Relaxed structures from a DFT study of a free-standing (110) film of 8 cation layers cut from cubic (Fm-3m) ZrO2; with 2 H2O taken up on each face per 36 Å² cell

They can include metastable forms, forms that only their symmetry keeps from distorting, and reference structures, such as a clean host or a free molecule. Many lattices were held, and may come from another functional. Learned potentials proposed many of the starting structures, and made any amorphous part.

A film (8 H, 36 O and 16 Zr atoms), relaxed in r2SCAN+rVV10:
60
Lattice="5.0797 0 0 0 7.1838 0 0 0 31.9" pbc="T T F"
H 0.316 3.275 6.977
H 4.519 1.302 7.607
O 4.235 0.34 7.718
O 0.103 2.778 7.77
H 3.269 0.345 7.857
H 1.568 1.537 8.653
O 1.709 0.765 9.221
O 3.698 5.231 9.386
O 1.096 5.31 9.605
Zr 4.94 3.621 9.671
Zr 4.923 6.904 9.772
O 4.202 1.713 10.136
O 1.664 3.157 10.65
Zr 2.413 5.147 11.165
Zr 2.484 1.462 11.334
O 3.714 6.779 11.512
O 1.168 7.008 11.538
O 4.153 3.982 11.608
O 3.714 1.72 13.029
O 1.677 4.624 13.033
O 1.19 1.891 13.161
Zr 4.999 0.053 13.276
Zr 4.97 3.527 13.418
O 4.254 5.467 13.927
O 1.735 6.939 14.37
Zr 2.433 1.683 14.9
Zr 2.434 5.154 15.01
O 4.301 0.643 15.235
O 3.714 3.342 15.15
O 1.168 3.473 15.277
O 1.757 1.132 16.738
O 3.708 5.486 16.697
O 1.177 5.618 16.819
Zr 4.976 3.801 16.965
Zr 4.977 0.095 17.072
O 4.271 2.019 17.6
O 1.719 3.494 18.046
Zr 2.442 5.432 18.541
Zr 2.452 1.723 18.707
O 3.729 7.075 18.811
O 4.233 4.339 18.936
O 1.177 0.047 18.951
O 3.69 1.974 20.419
O 1.644 4.952 20.371
O 1.166 2.18 20.485
Zr 5.006 0.333 20.634
Zr 4.941 3.793 20.819
O 4.21 5.776 21.272
O 1.672 0.067 21.812
Zr 2.409 5.36 22.229
Zr 2.373 2.05 22.26
O 3.637 3.655 22.407
O 1.164 3.777 22.601
O 4.223 0.939 22.658
H 4.843 1.077 23.387
O 1.695 1.36 24.169
O 2.114 6.085 24.346
H 1.934 7.126 24.368
H 1.373 5.649 24.778
H 1.662 1.953 24.923

A film (8 H, 36 O and 16 Zr atoms), relaxed in r2SCAN+rVV10:
60
Lattice="5.0797 0 0 0 7.1838 0 0 0 32.1" pbc="T T F"
H 4.774 0.305 6.997
H 0.587 2.281 7.626
O 0.874 3.241 7.741
O 4.991 0.802 7.79
H 1.839 3.23 7.892
H 3.533 2.044 8.672
O 3.388 2.818 9.238
O 1.399 5.535 9.406
O 4.001 5.455 9.625
Zr 0.158 7.144 9.689
Zr 0.175 3.86 9.79
O 0.896 1.868 10.155
O 3.436 0.425 10.671
Zr 2.685 5.618 11.185
Zr 2.612 2.118 11.357
O 1.383 3.986 11.532
O 3.93 3.756 11.558
O 0.947 6.785 11.628
O 1.384 1.863 13.053
O 3.422 6.141 13.052
O 3.907 1.69 13.185
Zr 0.098 3.528 13.297
Zr 0.128 0.056 13.437
O 0.843 5.298 13.951
O 3.358 3.825 14.388
Zr 2.667 1.904 14.933
Zr 2.667 5.611 15.031
O 1.386 0.24 15.173
O 3.93 0.113 15.295
O 0.792 2.933 15.264
O 1.401 5.273 16.719
O 3.345 2.46 16.77
O 3.935 5.15 16.831
Zr 0.126 6.967 16.97
Zr 0.134 3.486 17.107
O 0.827 1.557 17.648
O 3.368 0.095 18.055
Zr 2.678 5.335 18.565
Zr 2.67 1.865 18.757
O 1.394 3.679 18.866
O 0.819 6.382 18.938
O 3.945 3.561 18.976
O 3.396 5.876 20.378
O 3.967 1.444 20.492
O 1.436 1.546 20.472
Zr 0.138 3.231 20.652
Zr 0.1 6.952 20.759
O 0.863 5.022 21.345
O 3.449 3.547 21.83
Zr 2.775 1.603 22.388
Zr 2.669 5.339 22.363
O 0.819 2.578 22.628
O 3.899 6.99 22.583
O 1.357 7.141 22.63
H 0.563 7.173 23.198
H 0.485 2.929 23.461
O 3.176 2.106 24.231
O 2.478 4.836 24.297
H 2.967 3.006 24.541
H 2.529 5.353 25.103

A film (8 H, 36 O and 16 Zr atoms), relaxed in r2SCAN+rVV10:
60
Lattice="5.0797 0 0 0 7.1838 0 0 0 32.2" pbc="T T F"
H 0.341 3.194 7.003
H 4.008 7.06 7.26
H 4.775 1.838 7.662
O 4.872 2.883 7.727
O 4.666 0.36 7.766
H 2.16 1.23 8.707
O 1.574 1.224 9.469
O 3.744 5.255 9.507
O 1.14 5.362 9.743
Zr 4.962 7.031 9.803
Zr 4.92 3.657 9.851
O 4.063 1.8 10.056
O 1.285 3.295 11.263
Zr 2.414 5.308 11.317
Zr 2.588 1.671 11.51
O 3.719 6.896 11.489
O 1.176 0.066 11.619
O 3.825 3.789 11.676
O 3.923 1.641 13.144
O 1.44 5.119 13.145
Zr 0.036 3.56 13.393
Zr 0.04 7.145 13.377
O 1.385 1.924 13.479
O 4.04 5.454 13.7
O 1.346 7.002 14.964
O 3.867 3.363 15.056
Zr 2.555 1.783 15.18
Zr 2.601 5.361 15.163
O 1.302 3.739 15.341
O 3.874 0.199 15.352
O 1.333 1.603 16.849
O 3.838 5.248 16.861
Zr 0.014 0.02 17.02
Zr 0.06 3.626 17.038
O 1.324 5.622 17.147
O 3.884 1.985 17.234
O 1.5 3.532 18.501
O 3.925 7.064 18.722
Zr 2.58 1.841 18.823
Zr 2.575 5.426 18.81
O 1.384 0.162 19.058
O 3.98 3.865 19.053
O 1.277 5.2 20.525
O 3.709 1.737 20.584
Zr 0.043 0.13 20.688
O 1.171 2.089 20.713
Zr 4.949 3.679 20.885
O 3.815 5.689 20.927
O 1.515 0.003 22.145
Zr 2.377 5.333 22.349
Zr 2.417 1.956 22.396
O 3.677 3.625 22.459
O 4.1 0.558 22.729
O 1.202 3.734 22.691
H 4.691 0.557 23.486
O 2.122 1.444 24.433
O 2.318 6.102 24.475
H 2.226 7.147 24.538
H 1.466 1.93 24.939
H 2.869 5.792 25.197

A film (8 H, 36 O and 16 Zr atoms), relaxed in r2SCAN+rVV10:
60
Lattice="5.0797 0 0 0 7.1838 0 0 0 32" pbc="T T F"
H 0.34 0.051 6.992
H 4.026 2.452 7.452
O 0.101 0.62 7.728
O 3.732 3.344 7.708
H 2.751 3.231 7.987
H 1.088 2.071 8.119
O 1.344 2.889 8.592
O 3.634 5.57 9.381
Zr 4.844 3.814 9.599
Zr 4.874 7.153 9.648
O 1.024 5.438 9.66
O 3.996 1.847 9.921
O 1.333 0.416 10.977
Zr 2.384 5.513 11.14
O 1.191 3.465 11.389
O 3.723 3.938 11.407
Zr 2.667 1.929 11.483
O 3.812 7.024 11.6
O 3.985 1.986 13.05
O 1.425 5.668 12.97
Zr 0.101 3.67 13.197
Zr 0.014 0.053 13.273
O 1.427 1.658 13.366
O 4.076 5.329 13.618
O 3.842 0.248 14.909
O 1.347 3.794 14.851
Zr 2.625 5.411 15.032
Zr 2.531 1.842 15.125
O 1.282 7.016 15.242
O 3.856 3.409 15.254
O 3.764 5.576 16.743
O 1.257 1.97 16.756
Zr 0.009 7.143 16.873
Zr 4.995 3.576 16.965
O 3.778 1.553 17.089
O 1.193 5.192 17.147
O 3.544 3.657 18.38
O 1.113 0.144 18.632
Zr 2.525 1.75 18.724
Zr 2.438 5.316 18.803
O 3.635 7 18.948
O 1.115 3.317 19.029
O 3.805 1.961 20.399
Zr 4.952 7.056 20.515
O 3.895 5.047 20.591
O 1.348 5.52 20.61
Zr 0.155 3.472 20.858
O 1.205 1.385 21.023
O 3.622 7.137 22.077
O 1.515 3.547 22.339
Zr 2.744 1.832 22.351
Zr 2.773 5.172 22.399
O 3.984 3.415 22.618
O 1.193 6.095 23.407
H 1.45 6.912 23.88
H 4.865 5.754 24.012
O 2.44 1.179 24.271
O 3.884 5.641 24.291
H 3.591 6.534 24.547
H 2.203 1.747 25.008
